[r2SCAN] As2HfNi, (001) film, ~13 Å thick, indexed on the ordered crystal's axes, outermost As replaced by Sb: density of states within about 0.2 eV of the Fermi level = 0.388 states/eV per atom
[PBEsol] CaN3Ti2 (010) (Immm), t_film = 8.3 Å: density of states within about 0.2 eV of the Fermi level = 0.331 states/eV per atom